When Au3Rb2Sb2Tl [R-3m, #166] is calculated with r2SCAN+rVV10, the hole mass in the heaviest direction is 1.34 mₑ, the holes' distance to the next band at their edge is 0.28 eV, the electrons' least distance to the next band, among the states near their edge is 1.05 eV and the holes' least distance to the next band, among the states near their edge is 0.11 eV.
We ran r2SCAN+rVV10, averaged at 300 K on InTe [P63/mmc, #194] and found that its mean hole mass is 0.26 mₑ. Experimentally, InTe (tetragonal, I4/mcm) has a hole mass of 0.26 m_e.
We ran a learned potential, on a structure that the potential relaxed and DFT didn't on Ag9O4 [R-3m, #166] and found that its volume by a learned potential, on a structure that it relaxed and DFT didn't is 16.00 Å³ per atom, its formation energy by a learned potential, on a structure that it relaxed and DFT didn't is 0.016 eV per atom and its energy above rivals by a learned potential, on a structure that it relaxed and DFT didn't is 89 meV per atom.
When Na2MgSiO4 [Pc] is calculated with HSE, the computed band gap is 5.64 eV.
When ordered Na0.2Li0.8 [R-3m, #166] is calculated with r²SCAN, the formation energy is 0.04 eV per atom.
We ran r2SCAN, at 0 K, by one route on chiolite Al3F14Na5 and found that its spontaneous polarisation is 0.0 μC/cm².
When YbCoC2 [Amm2] is calculated with r²SCAN, the magnetic moment is 0.23 μB per atom.
When AcSeTe [P4/nmm, #129] is calculated with DFT-LDA, the volume is 29.2 Å³ per atom.